crystal; system; theory; remark; ΔE_B(Ga 1s, initial state) with respect to the pristine-film Ga average [eV]; change in the atom's initial-state Ga 1s binding energy on introducing the defect [eV]
InGaZnO₄ in a low-density amorphous state at 4.75 g/cm³; "Ga atom (bonded to 4 O; 3.67 Å from the defect) (the lower in shift of 2 such) at an O vacancy holding one H (charge +1; as H on metal; the missing O was bonded to 2 In, 1 Ga and 1 Zn; nearest metals Ga at 2.0 Å, In at 2.0 Å, In at 2.5 Å, Zn at 2.8 Å and Zn at 3.5 Å)"; r²SCAN; "not checked against measurements; a learned potential made the glass; without the cell's charged background, about 0.2 eV higher per unit of positive charge; with the core hole its sign may differ"; -0.12; 0.26